Calculated properties

amorphous ternary oxide containing indium and gallium in a mole ratio of 1 to 5, O atom (bonded to 3 In; 3.71 Å from the defect) at interstitial H (charge -1; as H on metal; nearest metals Ga at 1.6 Å, Ga at 2.3 Å, Ga at 2.4 Å, Ga at 2.9 Å and In at 3.2 Å); r²SCAN (remark: such values missed their lab check; a learned potential made the glass; usually not the lowest form at this charge); ¹⁷O quadrupole coupling constant (C_Q): 4.15 MHz; EFG asymmetry parameter η: 0.32